Computed values

We ran PBE+U on VZnTl$_{2}$F$_{7}$ in Ima2 and found that its largest local spin magnetic moment μ$_{spin}$ is 1.900 Bohr magnetons.